Q: What does r2SCAN+rVV10 give for an N atom (in C6H18N3Si; bonded to 2 C and Si) of reacted SiH(NMe2)3 (split into C6H18N3Si (on Ta) and H (on Ta)) on bare Ta(110) (coverage 0.81 per nm²) (remark: other products may be lower)?
A: The bond length N-C is 1.45 Å, the bond length N-Si is 1.73 Å and the height above the adsorbate-free surface's top heavy atom is 3.8 Å.

Task: estimate the r2SCAN+rVV10 result for an N atom (bonded to 2 C and Al) of intact adsorbed Al(NMe2)3 on a-HfO$_{2}$ with OH coverage of 6.7 nm⁻² (coverage 0.84 per nm²) (remark: one small patch, and a learned potential made the glass; at best metastable, as a reacted form is lower).
Answer: bond length N-C 1.44 Å, bond length N-Al 1.81 Å and height above the adsorbate-free surface's top heavy atom 2.2 Å

Q: What does r2SCAN+rVV10 give for an N atom (in C6H17N3Zr; bonded to 2 C and Zr; one of 2 alike) of the adsorbed product of the step O-Zr(NMe2)3* + O → O-Zr(NMe2)2(NMeCH2)* + OH (earlier: Zr(NMe2)4 binds at O-H and loses NMe2 as HNMe2) on (101)-oriented α-cristobalite SiO$_{2}$ with a single-silanol surface concentration of 4.9 × 10¹⁴ cm⁻² (coverage 0.61 per nm²) (remark: the product may have lower forms)?
A: The bond length N-C is 1.45 Å, the bond length N-Zr is 2.05 Å and the height above the adsorbate-free surface's top heavy atom is 2.3 Å.

Q: What does r2SCAN+rVV10 give for an N atom (bonded to 2 C and Ti, and to Al of the surface; one of 2 alike) of intact adsorbed Ti(NMe2)4 on Al(111) (clean surface) (coverage 0.91 per nm²) (remark: partly dissociated, with a bond stretched by over 18%)?
A: The bond length N-C is 1.47 Å, the bond length N-Ti is 2.29 Å, the bond length N-Al (to the surface) is 1.97 Å and the height above the adsorbate-free surface's top heavy atom is 2.5 Å.

Task: estimate the r2SCAN+rVV10 result for an N atom (in C2H7NSi; bonded to 2 C and Si) of the adsorbed product of the step N-SiH(NMe2)2* + H → N-SiH(NMe2)* + HNMe2 (earlier: SiH(NMe2)3 binds at N-H and loses NMe2 as HNMe2) on NH$_{2}$- and NH-covered beta-phase Si$_{3}$N$_{4}$(0001) (6.0 and 6.0 per nm², respectively) (coverage 0.67 per nm²) (remark: the product may have lower forms).
Answer: bond length N-C 1.45 Å, bond length N-Si 1.74 Å and height above the adsorbate-free surface's top heavy atom 2.5 Å

Q: What does r2SCAN+rVV10 give for an N atom (in C7H11NZr; bonded to 2 C and Zr; accepting an H bond from O) of the adsorbed product of the step O-H* + O-Zr(C5H5)(NMe2)2* → (O)2Zr(C5H5)(NMe2)* + HNMe2 (earlier: ZrCp(NMe2)3 binds at O-H and loses NMe2 as HNMe2) on hydroxylated hexagonal La2O3(0001), with 10.0 OH per nm² (coverage 0.83 per nm²) (remark: one of several forms of this termination; the surface is metastable, as it has a lower form; the product may have lower forms)?
A: The bond length N-C is 1.45 Å, the bond length N-Zr is 2.26 Å, the hydrogen-bond length from H to its acceptor (accepted from O) is 1.89 Å and the height above the adsorbate-free surface's top heavy atom is 1.5 Å.